First-principles data

amorphous In-Ga-Zn oxide (In:Ga:Zn = 1:1:2), O atom (bonded to 1 In and 2 Zn at 1.91 to 2.02 Å), defect-free, quenched sample 5; LAK on r²SCAN geometries (remark: such values missed their lab check; a learned potential made the glass); electric quadrupole coupling constant C_Q of the O-17 nucleus 4.49 MHz
clean (111) facet of Cu, reaction EtI → C2H4I* + H* (by C-H scission; EtI = iodoethane), lateral cell area 0.88 nm², under 10 Pa of gas; transition-state theory on optB88-vdW//r²SCAN+rVV10 (remark: r2SCAN+rVV10 missed its lab check on sticking probabilities; a lower path may exist; with estimated vibrations); decadic logarithm of the rate coefficient in s⁻¹ for reaction out of the adsorbed state at 250 °C -1.0
Ta(NH)I2 on N-terminated ε-TaN(10-11); rev-vdW-DF2; shortest Ta-N distance (adsorbate Ta, surface N) 2.11 Å; shortest Ta_ads–Ta_surf distance 2.76 Å; shortest I-Ta distance (adsorbate I, surface Ta) 2.91 Å; shortest N-Ta distance (adsorbate N, surface Ta) 2.16 Å; max. Ta-I bond length (adsorbate) 2.79 Å; intra-adsorbate Ta–N bond length 2.02 Å
clean TiN(100) surface, bis(tert-butylimido)bis(dimethylamido)molybdenum adsorbed on a full inhibitor layer of butylphosphonic acid (bound by BuPO3H2 → PC4H10O3* + ½ H2; 5.6 per nm²), less one molecule per cell,, lateral cell area 1.78 nm², under 10 Pa of gas; transition-state theory on r²SCAN+rVV10 (remark: not checked against measurements; with estimated vibrations); lg θeq for molecular adsorption at 250 °C, with no reactions considered -9.8
antipolar ZrO2 (Pbca, No. 61) with 3.12% N occupancy of the anion positions and 1.56% of the O positions unoccupied to compensate, Zr32O61N2 supercell, cell shape and volume relaxed to zero stress; DFT (LDA) (remark: not checked against measurements); energy relative to the polar orthorhombic Pca2_1 phase -9.7 meV per formula unit
amorphous 4:2:3 indium-gallium-zinc oxide, Zn atom (bonded to 4 O; 3.42 Å from the defect) at an O vacancy holding one H (charge -1; as H on metal; the missing O was bonded to 2 In and 2 Ga; nearest metals In at 1.5 Å, Zn at 1.7 Å, In at 2.3 Å, Ga at 2.8 Å and Ga at 3.7 Å); DFT (r2SCAN) (remark: not checked against measurements; a learned potential made the glass; metals trap two of the electrons, and in HSE06 such forms are almost never as stable as charge +1; without the cell's charged background, about 0.2 eV higher per unit of positive charge; with the core hole its sign may differ); initial-state zinc 1s core-electron binding energy minus its mean value in the film without defects 0.16 eV; initial-state contribution to the Zn 1s binding energy shift, referenced to the same atom with no defect present 0.21 eV
tetragonal Al3V [I4/mmm], chemical (antisite) disorder, tetragonal D0_22, chemical long-range order 0.75 (ordered: 1, random: 0), frozen lattice, mean over directions; PBEsol + Kubo-Greenwood (remark: not checked against measurements; unreliable and perhaps mostly an artifact, as the method gives even the perfect crystal a sizable resistivity; the host has few or slow carriers, so it may be off severalfold; run without spin, though such a defect may be magnetic); ρ_res 250 μΩ cm
CH3CCH2(ads) → CH3CCH(ads) + H(ads) on Al-terminated γ-TiAl(110); RPBE//rev-vdW-DF2 (remark: not checked against measurements); ΔE_rxn (species adsorbed separately) -0.68 eV
pyridine adsorbed on amorphous Al2O3 with 7.2 OH per nm², adsorbed without dissociation, 0.90/nm²; RPBE-D3//r²SCAN+rVV10 (remark: not checked against measurements; one small patch, and a learned potential made the glass; the surface is metastable, as it has a lower form); adsorption energy, negative when adsorption is favourable -1.35 eV
RuCl2(CO)3 on the (0001) surface of ruthenium precovered with 9.8 hydrogen atoms per nm², 1.02 nm² of surface per periodic cell; rev-vdW-DF2; shortest Ru_ads–Ru_surf distance 2.71 Å; shortest C-Ru distance (adsorbate C, surface Ru) 2.07 Å; shortest Cl-Ru distance (adsorbate Cl, surface Ru) 2.49 Å; max. Ru-C bond length (adsorbate) 2.04 Å; max. C-O bond length (adsorbate) 1.18 Å; max. Ru-Cl bond length (adsorbate) 2.81 Å
complex of one oxygen vacancy and 2 hydrogen atoms near the a-HfO2/a-InGaZnO4 interface, z = 5.7 Å into amorphous HfO2, with z = 0 at interface 1; DFT (r2SCAN) (remark: one site in one model; a lower structure may be missing; the passivant doesn't stay bonded at the defect; includes a wider rearrangement of the stack; not checked against measurements); DFT reaction energy of passivation against H2 molecules, EF at mid-gap in amorphous InGaZnO4 (negative values exothermic) -3.38 eV
α-cristobalite SiO2(101) with 4.9 single silanols per nm², S atom (in Cl3HMoS; bonded to H and Mo) of the adsorbed product of the step O-MoCl4* + H2S → O-MoCl3(SH)* + HCl (earlier: MoCl5 binds at O-H and loses Cl as HCl), coverage 0.61 per nm²; r²SCAN ΔSCF on r²SCAN+rVV10 geometries (remark: its lab check passed, but had no case like this; the product may have lower forms); binding energy Eb of the sulfur 2p3/2 level with respect to the vacuum level of the surface without adsorbates (calibrated to one measured line) 169.02 eV
the reaction CH3I* → CH3* + I* on Al/Rh-terminated RhAl(110); r²SCAN+rVV10//rev-vdW-DF2 (remark: the same calculation in rev-vdW-DF2 missed its lab check); activation energy from the adsorbed reactant 0.60 eV; saddle-point energy with respect to the gaseous reactant -0.45 eV
free pair of neutral fluorine and selenium atoms, lowest-lying state found, unrestricted orbitals; scalar-relativistic r²SCAN; number of unpaired electrons (nα − nβ) at r = 0.45 Å 1; number of unpaired electrons (nα − nβ) at r = 0.5 Å 1; number of unpaired electrons (nα − nβ) at r = 0.6 Å 1; number of unpaired electrons (nα − nβ) at r = 0.7 Å 1; number of unpaired electrons (nα − nβ) at r = 0.8 Å 1; number of unpaired electrons (nα − nβ) at r = 0.9 Å 1
amorphous InGaZnO4 (cooled at 270 K/ps), Zn atom (neighbours O at 1.92, 1.92, 1.95 and 2.11 Å; H at 1.70 Å; nearest metal Ga at 2.74 Å; 1.7 Å from the defect) at interstitial H (charge 0; as H on metal; nearest metals Zn at 1.7 Å, Ga at 2.4 Å, Zn at 2.5 Å, Ga at 2.8 Å and In at 3.0 Å); LAK on r²SCAN geometries (remark: a learned potential made the glass; the structure isn't a minimum in HSE06; this form is never the stable one in HSE06); l = 0 component of the spin population in the atom's PAW augmentation sphere -0.012 electrons; p-orbital spin population in the atom's PAW sphere -0.004 electrons; d contribution to the atomic spin moment inside the PAW sphere 0.094 electrons
Rh(CH2CHCH2)(CH2CCH2)* → Rh(CH2CHCH2)* + CH2CCH2* on Si-terminated RhSi(011) (MnP type, lattice parameters b < a < c); optB88-vdW//rev-vdW-DF2 (remark: this method puts whole depositions too far uphill); ΔE_rxn (species adsorbed separately) -0.04 eV
clean, 2×1-reconstructed (001) face of silicon, band of the scissor of SiH2 bonded to Si (mixed with the scissor of SiH2 bonded to two Si; one mode per cell) at the reacting site after the step Si2H6(g) → Si2H5* + H* (at the two atoms of one dimer (bare Si and bare Si)), cell covering 2.4 square nanometres; DFT (PBEsol) (remark: not checked against measurements; the product may have lower forms; rough, from few k-points); IR band intensity per simulation cell (sum over both field directions parallel to the surface) 170 km/mol
hydrogenated amorphous silicon carbonitride (a-SiCN:H, 39 at.% H, Si36N22C28H54 cell), reaction Si-H + H2S → Si-SH + H2 of one molecule with one Si-H bond, at one 1.49 Å bond picked as typical, with the attacked Si bonded to H at 1.49, N at 1.74, N at 1.75 and C at 1.88 Å, and the leaving H to 1 Si; rev-vdW-DF2 on r²SCAN+rVV10 geometries (remark: the same calculation in r2SCAN+rVV10 missed its lab check on reaction energies; the glass is a bond-switching model); reaction energy (relative to the gas-phase molecule and pristine glass, by-product in the gas phase, negative if exothermic) -0.39 eV
SiCl3CH3 adsorbed on the Mo(110) surface; detailed balance with unit sticking on r²SCAN+rVV10//rev-vdW-DF2 (remark: the same calculation in rev-vdW-DF2 missed its lab check on binding energies); log10 of the desorption rate constant in s⁻¹ at 200 °C 8.2; log10 of the desorption rate constant in s⁻¹ at 300 °C 9.5; log10 of the desorption rate constant in s⁻¹ at 400 °C 10.4
thermal ALD of RuAl on Al-terminated RuAl(100) from Ru(Me-amd)2(CO)2, then AlH(CH3)2, doses: 10 Pa for 2 s then 100 Pa for 10 s, with 5 s purges, Me-amd: N,N'-dimethylacetamidinate; a mean-field microkinetic model on optB88-vdW//rev-vdW-DF2 (worse than guessing on published processes) (remark: this model missed its lab check; depends on steps whose barriers are unknown; growth from the precursor alone may be false; the precursor already loosens a ligand as it lands; the model has no sink for the precursor's carbon, so any that stays limits growth; some by-products' volatility is assumed; no growth of RuAl, with solid Al2O3 favoured; that may be false, as this functional puts deposition too far uphill; not yet steady); net Al growth per cycle at 200 °C 0.023 atoms/nm²; net Ru growth per cycle at 200 °C 0.00 atoms/nm²
freestanding Hf0.5Zr0.5O2 membrane with (100) faces and 6 cation layers, derived from the monoclinic P21/c polymorph, alternating Hf and Zr planes, 1 O replaced by NH per 27 Å² cell on each surface; r²SCAN+rVV10 (remark: not checked against measurements; sensitive to the arrangement of H; the k-mesh can miss a band edge); E_vac − E_CBM(bulk) averaged over both faces 2.08 eV
free pair of neutral niobium and antimony atoms, zero of energy at infinitely separated atoms, lowest electronic state obtained; scalar-relativistic Hartree-Fock (remark: not checked against measurements); E_int at R = 0.35 Å 8289.5 eV; E_int at R = 0.4 Å 5686.0 eV; E_int at R = 0.45 Å 4069.5 eV; E_int at R = 0.5 Å 3020.2 eV; E_int at R = 0.6 Å 1749.1 eV; E_int at R = 0.7 Å 1026.8 eV
anatase TiO2, diffusion of interstitial In, path: the lowest for long-range travel, charge +3; DFT (r2SCAN) (remark: not checked against measurements); migration energy 0.90 eV; migration volume (positive if pressure raises the barrier) -5.6 Å^3; dE_m/dε for in-plane biaxial strain, (001) plane (ε > 0 in tension) 98 meV/%; minimum strain derivative of the migration barrier over orientations, uniaxial stress along [100] (tensile strain positive) -87 meV/%; largest (most positive) strain coefficient of the migration energy among orientations, under uniaxial tension along [100] 167 meV/%
klockmannite CuSe [P6_3/mmc], relaxed using the r2SCAN functional; DFT (PBEsol); Fermi velocity averaged over the Fermi surface 5.27 ×10⁵ m/s